Calculations on TaHS2 [P-62c] with r2SCAN+rVV10 yield a net magnetic moment μ of 0.00 μ_B/atom.
With r2SCAN+rVV10, we obtain for CuSr₃Li₂As₃ [Cmcm] a net magnetic moment μ of 0.00 μ_B/atom.
Calculations on Mn₄WSb₄ [I4/m] with r2SCAN yield a net magnetic moment μ of 0.00 μ_B/atom.
With r2SCAN, we obtain for AcSi [Cmcm] a net magnetic moment μ of 0.00 μ_B/atom.